Calculations on Cl₂K₂ORb₂ (space group I4/mmm) with an optimally tuned hybrid (PBE-based) yield a SR exact-exchange weight from optimal tuning of 26.4 % and a Wannier spread Ω of the orbital used for tuning of 1.42 Å².

Calculations on As₄B₅O₂₀Sb (space group I-4) with an optimally tuned hybrid (PBE-based) yield a SR exact-exchange weight from optimal tuning of 30.8 % and a Wannier spread Ω of the orbital used for tuning of 1.69 Å².

Calculations on Li5TaO5 (space group C2/m) with an optimally tuned hybrid (PBE-based) yield a SR exact-exchange weight from optimal tuning of 29.7 % and a Wannier spread Ω of the orbital used for tuning of 1.02 Å².

Calculations on CaHfSe₆Y₂ (space group C2/m) with an optimally tuned hybrid (PBE-based) yield a SR exact-exchange weight from optimal tuning of 35.3 % and a Wannier spread Ω of the orbital used for tuning of 2.54 Å².

Calculations on AgBiS2 (space group R-3m) with an optimally tuned hybrid (PBE-based) yield a SR exact-exchange weight from optimal tuning of 17.7 % and a Wannier spread Ω of the orbital used for tuning of 3.66 Å².

With an optimally tuned hybrid (PBE-based), we obtain for AgCl₁₁K₁₂O₆Rb₁₂ (space group C2) a SR exact-exchange weight from optimal tuning of 25.3 % and a Wannier spread Ω of the orbital used for tuning of 1.60 Å².

Calculations on Be₂GaN₄P (space group Pmn2₁) with an optimally tuned hybrid (PBE-based) yield a SR exact-exchange weight from optimal tuning of 27.3 % and a Wannier spread Ω of the orbital used for tuning of 1.31 Å².

With an optimally tuned hybrid (PBE-based), we obtain for Cu2ZnSiTe2Se2 (space group C2) a SR exact-exchange weight from optimal tuning of 26.8 % and a Wannier spread Ω of the orbital used for tuning of 0.72 Å².

Calculations on CuS₃ScZn (space group R3m) with an optimally tuned hybrid (PBE-based) yield a SR exact-exchange weight from optimal tuning of 29.5 % and a Wannier spread Ω of the orbital used for tuning of 2.15 Å².

With an optimally tuned hybrid (PBE-based), we obtain for O₃RbSn₂Tl (space group P2₁3) a SR exact-exchange weight from optimal tuning of 41.6 % and a Wannier spread Ω of the orbital used for tuning of 2.08 Å².

Calculations on GeO₅Y₂ (space group C2/c) with an optimally tuned hybrid (PBE-based) yield a SR exact-exchange weight from optimal tuning of 27.9 % and a Wannier spread Ω of the orbital used for tuning of 1.24 Å².

With an optimally tuned hybrid (PBE-based), we obtain for B₂CdFKO₆Zn₂ (space group P-31c) a SR exact-exchange weight from optimal tuning of 33.1 % and a Wannier spread Ω of the orbital used for tuning of 0.93 Å².